Compound  Space group  System  Functional  Remark  Result
ZnNaRbSe$_2$  C2/c  -  mBEEF  doubtful: it includes the strain energy of another functional's geometry  enthalpy of formation -1.10 eV/atom
OCl$_2$  I4$_1$/amd  P = 0.5 GPa  GLLB-SC  -  computed electronic band gap 2.97 eV
aluminium diboride  P6/mmm  uniaxial strain ∥ [1-100]: +2%  HSE12  -  mean density of states in a window of roughly ±0.2 eV centred on E$_F$ 0.101 states/eV per atom; total energy per atom referenced to zero strain 6.312 meV atom⁻¹; axial stress under uniaxial loading (tensile positive) 11.96 GPa
GaAgTi  P6$_3$/mmc  (0001) biaxial strain, ε = +0.5%  r²SCAN  -  out-of-plane strain ε$_⊥$ for the (0001) orientation -0.366 %